Calculated properties

formula	symmetry	case	theory	remark	result
the third transition state in the aqueous cleavage of the Si-O bond of SiH(OH)2-OSiH3 (a cluster model of hydrogen silsesquioxane) by water (helped by H3PO4)	-	3 further explicit waters, etchant at 1 mol/L, associative path; at this point: Si-O breaks and H transfer	ωB97M-V/SMD//B3LYP-D4	-	Wiberg bond index of the Si–O bond to the leaving group 0.40; intrinsic atomic orbital (IAO) charge on the Si center 1.63 e; IAO partial charge of the leaving oxygen atom -0.94 e
reaction Ru(CH2CHCHCH2)(PhEt)(g) + 8 CH3OH(g) → Ru(s) + 8 CO(g) + 12 CH4(g)	-	PhEt: ethylbenzene	CCSD(T) with measured sublimation enthalpies	-	reaction enthalpy at 298 K -3.93 eV
the gas-phase reaction Si(CH3)3(OCH3) + Si(OH)(CH3)(OSiH3)2 → Si(CH3)(OSiH3)2(OSi(CH3)3) + CH3OH	-	second reactant: a molecular model of a silanol beside a methyl; surface modeled: a low-k organosilicate	ωB97M-V//ωB97X-D3(BJ)	not checked against measurements	enthalpy change from reactants to products at 298 K -26.1 kJ/mol; ΔG of reaction at 100 °C and 1 bar -12.5 kJ/mol; ΔG of reaction at 200 °C and 1 bar -8.6 kJ/mol; ΔG of reaction at 300 °C and 1 bar -4.7 kJ/mol; ΔG of reaction at 400 °C and 1 bar -0.7 kJ/mol
substitutional nitrogen impurity (N_O) in amorphous InGaZnO4 prepared by melt quenching at 3 K/ps	-	O site, pre-defect bonds to In of 2.06/2.09/2.10 Å, E_F = E_C, vs. ½N2 and ½O2	HSE06 hybrid DFT	a learned potential made the glass; not checked against measurements, and a related check on crystals missed; one site in one model	E^f (q = +1) 5.85 eV; E^f (q = -1) 4.26 eV
elementary step SiH2Cl2* → SiHCl2* + H* on the Si-terminated (210) surface of TiSi (cell with b < c < a)	-	-	harmonic transition-state theory on RPBE//rev-vdW-DF2	it probably has a faster way to split	log10 of the forward rate coefficient in s⁻¹ at 200 °C 13.0; log10 of the forward rate coefficient in s⁻¹ at 300 °C 13.0; log10 of the forward rate coefficient in s⁻¹ at 400 °C 13.0; log10 of the reverse rate coefficient in s⁻¹ per surface site at 300 °C, for unit coverages of the reacting species 11.5; common logarithm of the reaction probability per molecule striking the surface from the gas at 300 °C -1.0
interstitial O in a stack of amorphous Al2O3 between TaN(001) electrodes	-	2.9 Å inside the electrode from interface 1, 8.0×10¹³ per cm²	DFT (PBEsol)	one site in one model; the defect moves or rebonds away from this site	atoms-in-molecules (AIM) net charge on the oxygen atom -1.29 e
SiO2 on Si0.5Ge0.5(001) strained to the silicon lattice	-	Si dangling bond (backed by two Si and one Ge, a centre of the Pb family) near the interface, within Si0.5Ge0.5, 0.9 Å from interface no. 1	HSE06 hybrid DFT	one site in one model; one charge is only metastable; this method failed its lab check on Si and SiC	vertical trap level above E_V of Si0.5Ge0.5, charge state +1 → 0 -0.11 eV; reorganization energy in the final charge state, q = +1 → 0 0.26 eV; total mass-weighted displacement, +1/0 2.4 amu^½ Å
In1 Pd3	Pm-3m	-	RPBE	-	length of lattice vector a 4.0771 Å
CHCHC on I/Rh(111) at an I precoverage of 4.0 atoms/nm²	-	A = 1.01 nm²	rev-vdW-DF2	-	nearest-neighbour C_ads–Rh_surf distance 1.93 Å; length of the longest C-C bond within the adsorbed species 1.43 Å; C–H bond distance in the adsorbate 1.10 Å
Ir(acac)3* decomposition to Ir(CH3C(O)CC(CH3)O)(acac)2* and H* over Ir(111)	-	acac: acetylacetonate	optB88-vdW//rev-vdW-DF2	this method puts whole depositions too far uphill	reaction energy E_rxn, non-interacting separate adsorbates -0.90 eV
amorphous HfF4	-	reaction Hf* + 4 F* + 2 HCl(g) → Hf vacancy + HfF2Cl2(g) + 2 HF(g) at a top Hf atom (originally bonded to 6 F), cell area 1.39 nm²	rev-vdW-DF2//r2SCAN+rVV10	r2SCAN+rVV10 missed its lab check on which materials etch; one site of one small amorphous model	overall reaction energy per atom removed 2.65 eV
monoclinic HfO2	P21/c	Bi_Hf, N↑ − N↓ equivalent to 0 μB at q = +1 and 1 μB at q = 0	HSE06 hybrid DFT	one charge is never the lowest (negative U)	(1+/0) donor level above the valence band 2.14 eV; (1+/0) donor level below the conduction band 3.58 eV
Al1 Os1	Pm-3m	diffusion of interstitial nitrogen, highest-energy TS for 3D migration, N coordination: 3 Al + 2 Os	r2SCAN meta-GGA	rough, from a coarse k-mesh	trace of the relaxation volume tensor 10.6 Å3
Si40O70 model of amorphous SiOₓ with x = 1.75	-	reaction Si-O + H2O → Si-OH + H-O of one molecule with one Si-O bond, a single typical 1.63 Å bond between the attacked Si (bound to 4 O) and the leaving O (bound to 2 Si, bond angle 139°)	r2SCAN+rVV10	barely checked against measurements; the glass is a bond-switching model; probably about 0.2 eV too low, to judge by coupled cluster on molecules; the highest of 2 saddles; a higher saddle may lie on the way	saddle-point energy (isolated molecule + pristine glass taken as zero) 1.46 eV; barrier to reaction from the molecule's energetically most favourable state beside the bond 2.08 eV
2H-WSe2	-	Ta_W, 2H polytype, at the measured lattice, charge -1, atom: W with 6 Se at 2.52 to 2.53 Å, 3.3 Å from the defect	r2SCAN meta-GGA	-	net Bader charge on W in the ground state 1.05 e; Bader charge difference Δq of W (defective minus pristine crystal) -0.03 e
beta-Ga2O3	C2/m	Ta_Ga, octahedral Ga position, defect charge +2, N_defect = 1 x 10^20 cm^-3, carrier scattering of phonons omitted	PBEsol (partly with r2SCAN force constants) + T-matrix and Boltzmann transport	the same calculation in r2SCAN missed its lab check on dopants that give free carriers; the defect's scattering is probably a little low	mean phonon scattering rate at 1.5 THz due solely to defect-induced IFC changes 3.6 ns⁻¹; mean phonon scattering rate at 2 THz due solely to defect-induced IFC changes 20 ns⁻¹; mean phonon scattering rate at 3 THz due solely to defect-induced IFC changes 120 ns⁻¹; mean phonon scattering rate at 4 THz due solely to defect-induced IFC changes 86 ns⁻¹; mean phonon scattering rate at 6 THz due solely to defect-induced IFC changes 75 ns⁻¹
gaseous AgO	-	name: silver monoxide	ωB97M-V//ωB97X-D3(BJ)	-	O 2p contribution to the orbital from which the electron is removed in vertical ionisation 93 %; Ag 4d contribution to the orbital from which the electron is removed in vertical ionisation 5 %; root-mean-square radius of the orbital emptied on vertical ionisation 1.1 Å
a free-standing (100) film of 6 cation layers cut from antipolar orthorhombic (Pbca) ZrO2	-	indexed on a 10.1 × 5.3 × 5.1 Å cell, with 4 H2O taken up on each face per 27 Å² cell	HSE06 on r2SCAN+rVV10 geometries	not checked against measurements; some molecules are loosely bound and turn easily; sensitive to the arrangement of H; the k-mesh can miss a band edge	electron affinity (EA) based on the bulk conduction band edge, averaged over the top and bottom surfaces 3.29 eV
an 8-layer stack of MoS2 in AbA BcB CaC AbA BcB CaC AbA BcB stacking	-	sites lettered from the bottom, anions in capitals	HSE06 on r2SCAN+rVV10 geometries	not checked against measurements	calculated band gap 1.25 eV
H3O⁺-promoted Si–N hydrolysis of the hydrogen-rich nitride or polysilazane cluster model SiH(NH2)2-NHSiH3 in water	-	3 extra explicit H2O, [etchant] = 1 M, associative pathway	DLPNO-CCSD(T)/CBS//B3LYP-D4 plus ωB97M-V/SMD solvation	this method missed its lab check; probably overstates the barrier, as another protonated group would leave first; another path, with a much lower barrier, may be taken instead; ωB97M-V's Si-N barriers are far below those from measured etch rates	free energy of activation ΔG_act (25 °C, max. rise from reactants or any prior minimum) 68.1 kJ/mol; common logarithm of the transition-state theory (TST) rate per bond per second in 1 molar etchant at 25 °C 0.9
gaseous PtF4	-	name: platinum tetrafluoride	ωB97M-V without VV10//ωB97X-D3(BJ)	-	net dipole moment 0.00 D
CHNH2* → CHNH* + H* on C49 TiSi2(021) (Si-terminated, a < c < b setting)	-	-	optB88-vdW//rev-vdW-DF2	the same calculation in rev-vdW-DF2 missed its lab check; the surface itself rearranges	energy barrier for the surface reaction from the adsorbed initial state 0.88 eV
pristine molybdenum (110) substrate	-	Cl atom (bonded to Hf, and to 3 Mo of the surface; one of 2 alike) of intact adsorbed HfCp2Cl2, surface coverage 0.89 nm⁻²	r2SCAN+rVV10	at best metastable, as a reacted form is lower	Cl–Hf bond length 2.69 Å; shortest Cl–Mo_surf bond distance 2.51 Å; longest Cl–Mo(surf) bond length 2.92 Å; height z (z = 0 at the top heavy atom of the adsorbate-free surface) 2.1 Å
dissociative ionization channel e⁻ + Sn(O2CH) → O2CH⁺ + Sn + 2e⁻ (gas phase, rearranged cation)	-	-	PBE0-D3(BJ)//ωB97X-D3(BJ)	not checked against measurements; an atom's spin-orbit lowering may be too small	thermochemical threshold at 0 K 11.64 eV
SnCl(C2H4)⁻ formation by electron attachment to gas-phase SnCl2(C2H4) with loss of a neutral chlorine atom	-	-	CCSD(T)//ωB97X-D3(BJ)	not checked against measurements	thermochemical threshold at 0 K 1.97 eV
interstitial F in amorphous In-Ga-Zn oxide (In:Ga:Zn = 1:3:2)	-	at a site where it rests at charge -1 as a fluoride ion, with F bonded to Zn at 2.07 Å, Ga at 2.09 Å, Zn at 2.24 Å, Fermi level at the conduction band minimum, against ½F2	HISS	a learned potential made the glass; not checked against measurements; one site in one model	E^f (q = -1) -4.24 eV
the gas-phase dissociative electron attachment e⁻ + CF3O → CF3⁻ + O	-	parent molecule: trifluoromethoxy radical	ωB97M-V//ωB97X-D3(BJ)	not checked against measurements	thermochemical threshold at 0 K 2.45 eV
aqueous Ge-O scission with H2O2 as the etching species (no O-O cleavage, GeCl3-OGeH3 cluster for GeO2)	-	3 extra explicit H2O, [etchant] = 1 M, associative pathway	ωB97M-V/SMD//B3LYP-D4	this method missed its lab check	G(product complex) − G(separated reactants) at 25 °C 39.6 kJ/mol
non-crystalline In-Ga oxide of metal composition In:Ga = 3:1	-	O atom (neighbours In at 2.13 Å (which has 6 O), In at 2.16 Å (6 O), In at 2.16 Å (6 O), In at 2.18 Å (6 O)), defect-free, melt-quenched sample 1, broadened by 1 eV, energy scale aligned to the experimental peak of ZnO	r2SCAN with half a core hole	such values missed their lab check; a learned potential made the glass	O K-edge XANES onset energy at σ = 0.25 Mb 532.20 eV; O K-edge absorption centroid position in the 528–548 eV window 538.51 eV; E_peak (O K-edge XAS, peak 1 of 2) 534.4 eV; O K-edge absorption peak energy (2nd of 2 peaks) 539.0 eV
gas-phase dissociative electron attachment e⁻ + nPrSH → nPr + SH⁻	-	parent molecule: 1-propanethiol	CCSD(T)//ωB97X-D3(BJ)	not checked against measurements	thermochemical threshold at 0 K 0.87 eV
TiN(001)/m-ZrO2(010)/TiN(001) stack with 5.5 extra O atoms per nm²	-	O atom (bonded to 3 Zr at 2.08 to 2.24 Å and 1 La at 2.34 Å; bonded to the added La; 4.6 Å into the monoclinic ZrO2(010) from the electrode's outer plane) at La on Zr's site (2.8 Å into the monoclinic ZrO2(010) from the electrode's outer plane) in a stack	LAK ΔSCF on r2SCAN geometries	atoms' shifts narrowly missed their lab check; one small model of the interface; includes a wider rearrangement of the stack; the shift's zero is unsure by a few tenths of an eV	O 1s binding energy shift referenced to the average in defect-free monoclinic ZrO2(010) at 3–5.5 Å from the metal -0.01 eV
HF-induced Si–O bond scission in Si(OSiH3)(CH3)2–OSiH3 (low-k OSG cluster model) in water	-	3 extra explicit H2O, [etchant] = 1 M, associative pathway	PBE0-D3(BJ)/SMD//B3LYP-D4	this method missed its lab check; the change with temperature is unreliable	common logarithm of the transition-state theory (TST) rate per bond per second in 1 molar etchant at 80 °C -2.2